Calculated properties

H_O in the TiN(001)–m-ZrO<sub>2</sub>(010)–TiN(001) capacitor stack with 5.5 surplus O per nm², 2.0 Å from the electrode's outer plane at interface 1, at a site bonded to 1 Ti + 2 Zr, 9.2×10¹³ per cm²
functional: LAK
remark: one site in one model; the defect moves or rebonds away from this site; includes another atom's leaving its site; includes a wider rearrangement of the stack; only its sign was checked against measurements
shift of the electron barrier (positive if the effective work function rises): -0.07 eV

interstitial oxygen in a monoclinic HfO<sub>2</sub>(001) stack between TiN(111) electrodes, 3.5 Å inside the electrode from interface 1, 6.3×10¹³ per cm²
functional: PBEsol
remark: one site in one model; the defect moves or rebonds away from this site; only metastable here; the oxide holds a little charge at the Fermi level; only its sign was checked against measurements
shift of the electron barrier (positive if the effective work function rises): 0.01 eV

H interstitial in an electrode/dielectric/electrode stack of (001)-oriented monoclinic HfO<sub>2</sub> between TaN(001), 3.3 Å inside the electrode from interface 1, 7.5×10¹³ per cm²
functional: r2SCAN
remark: one site in one model; includes a wider rearrangement of the stack; only its sign was checked against measurements
shift of the electron barrier (positive if the effective work function rises): 0.00 eV